First-principles data

crystal & case & method & remark & result \\
\hline
α-cristobalite SiO2(101) with 4.9 single silanols per nm² & Mg atom (in C5H5MgO3; bonded to C, and to 4 O of the surface) of the adsorbed product of the step O-Mg(C5H5)* + O3 → O-Mg(C5H5O3)* (earlier: MgCp2 binds at O-H and loses Cp as CpH), coverage 0.61 per nm² & r²SCAN on r²SCAN+rVV10 geometries & the product may have lower forms & net Bader charge of the magnesium atom in the ground state 1.66 e; Mg Bader charge (core-hole state, incl. hole charge) 2.11 e; Bader electrons gained by the adsorbate upon core-hole creation (overestimates the charge transfer) 0.21 \\
clean (100) surface of MgO & surface Mg atom (bonded to 5 O, and to F of the adsorbate; level with the adsorbate-free surface's top heavy atom; one of 2 alike) beside intact adsorbed BF3, coverage 0.71 per nm² & r²SCAN on r²SCAN+rVV10 geometries & - & net Bader charge of the magnesium atom in the ground state 1.68 e; Mg Bader charge (core-hole state, incl. hole charge) 2.30 e \\
hydroxylated (-111) surface of monoclinic ZrO2 with 4.5 bridging OH groups per nm² & Mg atom (bonded to 5 C, and to 2 O of the surface) of intact adsorbed MgCp2, coverage 0.75 per nm² & r²SCAN on r²SCAN+rVV10 geometries & partly dissociated, with a bond stretched by over 18%; a bond of the surface opens & net Bader charge of the magnesium atom in the ground state 1.67 e; Mg Bader charge (core-hole state, incl. hole charge) 2.14 e; Bader electrons gained by the adsorbate upon core-hole creation (overestimates the charge transfer) 0.20 \\